DFT results

compound	symmetry	system	functional	remark	result
orthorhombic Ga₄Cu₂EuBa	Amm2	-	PBEsol	-	excess enthalpy over a mechanical mixture of Cmcm BaCuGa₂ and Cmcm EuCuGa₂ 33.23 meV per atom; VRH Poisson's ratio 0.300; vL (polycrystal) 3.619 km/s; transverse sound velocity vt of the polycrystalline aggregate 1.933 km/s; Debye temperature from elastic wave velocities 234.5 K
rhombohedral In₂Ir₃Zr₂	R3̄m	neutral V_Zr defect, 28-atom simulation cell	PBEsol	-	mean density of states in a window of roughly ±0.4 eV centred on EF 0.428 states/eV per atom
tetragonal Pd₅MnAs	P4/mmm	Pb_As defect, 1 out of 4	HSE06	-	mean density of states in a window of roughly ±0.4 eV centred on EF 0.252 states/eV per atom; near-EF spin polarization 14.11 %; total magnetization of the cell 18.59 μB; highest spin moment of any atom 4.528 μB
Sc4Se3S	Cmmm	P substituting for Se (site 2 of 2), 1 in 12	MACE-MPA-0 (machine-learned potential)	-	ΔE_sub -0.30 eV
Ta3WMo	C2/m	-	EAM (force field)	without LO-TO splitting	highest-frequency Γ mode without LO–TO splitting 219 cm^-1
As₂Te₃	-	two-dimensional structure	HSE06	-	ionization potential (IP) 5.17 eV
orthorhombic Al₈Ir₂Mo	Immm	neutral Oᵢ defect, 44-atom host supercell, chemical potentials taken from the elemental phases	r²SCAN	-	formation energy E_f -3.01 eV
tetragonal Al₄Nb₂Y	I4/mmm	-	HSE06	doubtful: the average over energy may be far from the value at the Fermi level itself, and can even change the other way	mean density of states in a window of roughly ±0.4 eV centred on EF 0.411 states/eV per atom
tetragonal Ga₂In₃As₂Sb₃	I4̄m2	-	HISS	-	calculated smallest direct gap 0.475 eV; harmonic average of the effective mass of holes over crystal directions 0.074 m₀
K3CrH6	Fm-3m	(110) surface, 8.9 Å film	r2SCAN+rVV10	-	EA 1.72 eV
Cs2RbFeF6	Fm-3m	(110) surface, 6.5 Å film	HISS	-	highest spin moment of any atom 4.285 μB
orthorhombic In₅Al₃O₁₂	Imm2	-	r²SCAN	-	E_form -2.16 eV atom⁻¹
monoclinic Ge₂SSe₃	Cm	-	r2SCAN+D3(BJ)	-	lattice parameter along the a axis 11.03 Å; lattice parameter b 6.060 Å; lattice constant c 6.150 Å
thortveitite-type V₂Cd₂O₇	-	-	r2SCAN+D3(BJ)	-	E_form -2.16 eV atom⁻¹
SrUSe2O8	P-1	F substituting for O (site 5 of 8), 1 in 16	MS1	-	total magnetization of the cell 0.999 μB; highest spin moment of any atom 0.412 μB
hexagonal Ga₂CuHf₆	P6̄2m	Ge_Ga defect, 1 out of 6	r²SCAN	-	mean density of states in a window of roughly ±0.4 eV centred on EF 0.817 states/eV per atom